Calculated properties

clean Cu(111) single-crystal surface, ordered monolayer of the thiol C10H5F17S (R-SH → RS* + ½ H2, R = 1H,1H,2H,2H-perfluorodecyl), 3.64 molecules/nm², 2 per cell | optB88-vdW on rev-vdW-DF2 geometries (remark: not checked against measurements; noisy by about 0.05 eV) | work function of the surface without the monolayer: 5.06 eV